DFT results

Crystal	Symmetry	Theory	Atomic volume [Å³ per atom]
Rb$_{3}$ScNb$_{2}$O$_{8}$	P$\bar{3}$m1, no. 164	r²SCAN	18
Li$_{2}$CeSnBr$_{8}$	P$\bar{1}$, no. 2	r²SCAN+rVV10	31
Ag$_{5}$SeF$_{2}$	Cm, no. 8	r²SCAN	17
Ca$_{2}$RhSn$_{8}$	P4/mmm, no. 123	r²SCAN	25
Be$_{3}$P$_{2}$	P4$_{2}$/nmc, no. 137	r²SCAN	13
Cu$_{8}$Zn$_{2}$Ge	C2/m, no. 12	r²SCAN	12
Na$_{4}$NpO$_{4}$	C2/m, no. 12	r²SCAN	15
MgHgS$_{2}$	Cm, no. 8	r²SCAN	24
Ca$_{2}$Pt$_{2}$Ag	Immm, no. 71	r²SCAN	22
Tl$_{3}$La$_{3}$HfSe$_{8}$	R$\bar{3}$m, no. 166	r²SCAN+rVV10	32
AgScTe3	P21/m	r²SCAN+rVV10	29
orthorhombic Sr2NiRhIn4	Amm2, No. 38	r²SCAN	24
Rb2TlUCl8	P2/m	r²SCAN+U	38
RaSr$_{3}$Ti$_{4}$O$_{12}$	P4/mmm, no. 123	r²SCAN	12
VCoRhGe	I-4m2	r²SCAN	13
K$_{3}$Dy$_{2}$HoS$_{6}$	C2/m, no. 12	r²SCAN+rVV10	25